First-principles data

r2SCAN run on Ba2CaS3 (space group P-3m1) (remark: without LO-TO splitting) finished: highest-frequency Γ mode without LO–TO splitting = 274 cm⁻¹
DD-RSH-CAM run on Cs2BaSrF6 (space group Fm-3m) finished: calculated bandgap energy = 11.64 eV